Formula	Space group	Functional	Frequency of the highest polar LO mode [cm-1]	experimental value
monoclinic vanadium oxytrifluoride	P21/c	r2SCAN and r2SCAN+rVV10	1148	-
AlZrSbO6	P42nm	r2SCAN	808	-
MgCo2Mn2O8	Imm2	r2SCAN+U and HSE06	739	-
β-calcium nitride	-	r2SCAN	522	-
orthorhombic Sr5Zr3F22	P21212	r2SCAN	558	-
orthorhombic barium metaniobate	Pbam	r2SCAN	845	-
In2Sn3S7	P21/m	r2SCAN	320	-
monoclinic YAg3P2S8	C2/c	r2SCAN	585	-
gallium antimonide	-	r2SCAN and r2SCAN+rVV10	235	zone-centre LO phonon = 29.2 meV (electron tunneling)
monoclinic Ga2Ti2O7	P21/c	r2SCAN	1019	-
type-II clathrate Ge	Fd-3m	r2SCAN	281	Ge (diamond, Fd-3m): zone-centre LO phonon = 301 cm⁻¹
tetragonal SrCaO2	I41/amd	r2SCAN	527	-
MgHgO2	R-3m	r2SCAN	744	-
monoclinic Mn2Si(P2O7)2	C2/c	r2SCAN+U and HSE06	1318	-
PKU-5 (Al4B6O15)	-	r2SCAN	1499	-
cubic lithium zinc phosphide	F-43m	r2SCAN	427	-
hexagonal SrAs	P-6m2	r2SCAN and r2SCAN+rVV10	209	-
LiPrO2	P21/c	r2SCAN	667	-
hexagonal BaPdO3	P63mc	r2SCAN	618	-
rhombohedral MgMn(CO3)2	R-3	r2SCAN+U and HSE06	1589	-
cubic Al4SbAs3	P-43m	r2SCAN and r2SCAN+rVV10	381	-
CaCoGeO4	Pnma	r2SCAN+U and HSE06	813	-
ZnRhF5	C2/c	r2SCAN	676	-
tetragonal calcium squarate	I41/amd	r2SCAN	1655	-
tetragonal CaLa2Ta2N6	I4/mmm	r2SCAN	832	-
orthorhombic MnInBr3	Pnma	r2SCAN+U+rVV10 and PBEsol+U	213	-
rhombohedral Ba2Mg(BO3)2	R-3m	r2SCAN	1330	-
orthorhombic KNa2GaO3	Pnma	r2SCAN	761	-
trigonal CaHfTeO6	P-31c	r2SCAN	725	-
triclinic Ca2AlTiSi2O9F	P1	r2SCAN	1029	-
triclinic BaGa2SiSe6	P1	r2SCAN and r2SCAN+rVV10	447	-
monoclinic MgBe2Se3	Cc	r2SCAN	533	-